Computed values

compound & symmetry & system & method & calculated band gap [eV] \\
\hline
Ca0.625La0.375VO3 & Pnma & random alloy & HSE06 & 1.25 \\
Ba2V0.5As1.5O7 & P-1 & random alloy & HSE06 & 5.27 \\